Ta4ZrC5 (space group I4/mmm, tetragonal), Ti_Ta defect (site 2 of 2), 1 of 20 replaced
functional: HSE06
remark: doubtful: it includes the strain energy of another functional's geometry
energy of substitution: -0.8 eV

L12 CuAu3, Be_Au defect, 1 of 24 replaced
functional: HSE06
energy of substitution: 0.4 eV

Al7InAs8 (space group Pmm2, orthorhombic), Pb_In defect, 1 of 4 replaced
functional: PBEsol
remark: doubtful
energy of substitution: 1.5 eV

zircon-type VLuO4 (space group I4_1/amd, tetragonal), Fe_V defect, 1 of 6 replaced
functional: HSE06
remark: doubtful: two programs disagree under PBEsol
energy of substitution: 6.7 eV

AlCd2LiSe4 (space group I-4, tetragonal), Ga_Al defect, 1 of 5 replaced
functional: PBEsol
energy of substitution: 0.7 eV

rhombohedral perovskite GaLaO3, Y_La defect, 1 of 6 replaced
functional: r2SCAN
energy of substitution: 0.3 eV

InCu4 (space group C2/c, monoclinic), Mg_In defect, 1 of 6 replaced
functional: HSE06
remark: doubtful: it includes the strain energy of another functional's geometry
energy of substitution: 0.0 eV

SbPbF7 (space group P-1, triclinic), Sn_Pb defect, 1 of 4 replaced
functional: r²SCAN+rVV10
energy of substitution: 0.7 eV